compound  symmetry  method  calculated band gap [eV]
RuTl2RbF6  Pmmn, no. 59  r2SCAN meta-GGA  0.85